Simulation summary

According to HSE06, Ag$_\text{Zn}$–Vac$_\text{Zn}$ in zinc monoxide (ZnO) (charge -2, spin 1/2, about Cs symmetry, nucleus: Zn with 4 O at 1.89 to 1.99 Å, 3.19 Å from the atom with the most spin, mean of 2 alike) (remark: the isotropic part lacks core polarization) has a smallest-magnitude principal value of the ⁶⁷Zn hyperfine tensor of -6.51 MHz, a principal component of A(⁶⁷Zn) with the second-largest absolute value of -6.64 MHz and a ⁶⁷Zn A-tensor principal value (largest by magnitude) of -9.00 MHz.